DFT results

- VW$_{2}$NbS$_{8}$ (P3m1, No. 156), +1.5% biaxial strain in the (0001) plane: PBE+D3(BJ) maximum atom-resolved spin moment 0.804 μ_B, strain energy per atom 6.172 meV per atom, half-trace of the in-plane stress tensor (compression negative) 3.858 GPa
- FeSi-type CoSi: DFT (PBE) V/N 11 Å³/atom
- SnSi$_{4}$C$_{5}$ (R3m, No. 160): DFT (PBE) electron band mass 0.31 m₀
- PtNiGeSi (Pmn2$_{1}$, No. 31), +2.4% biaxial strain in the (100) plane: DFT-LDA V/N 14 Å³/atom
- MgCdW$_{2}$O$_{8}$ (P2, No. 3): CHGNet 0.3.0 (machine-learned potential) V/N 12 Å³/atom
- Mg$_{2}$SeS (P6$_{3}$mc, No. 186): DFT (PBEsol) V/N 24 Å³/atom
- ZrNiSi2 (Pmn21), +1.5% uniaxial strain along [001]: PET-OMat-S (machine-learned potential) V/N 15 Å³/atom
- AlIn$_{5}$N$_{6}$ (Cm, No. 8): SevenNet-l3i5 (machine-learned potential) enthalpy of formation -0.2 eV atom⁻¹